1. near-interface V_O for SiO2 on polar 4H-SiC faces, model 3, 3.8 Å into the amorphous SiO2 from interface 1, the Si face, (0001), of 4H-SiC against SiO2, at a site bonded to 2 Si: TASK (remark: one site in one model; shallow levels aren't counted; includes a wider rearrangement of the stack; its rebonding leaves an atom further out short of a bond) stable charge state at the VBM of 4H-SiC 2 e, equilibrium defect charge with EF aligned to the bottom of the conduction band of 4H-SiC 0.00 e